Computed values

ZrNbN3 (R3c, #161)
functional: AFQMC on cohesion (with the RPA's size correction)
atomisation energy per atom calculated with AFQMC: 6.90 eV atom⁻¹
relative correlation contribution to the cohesive energy: 47 %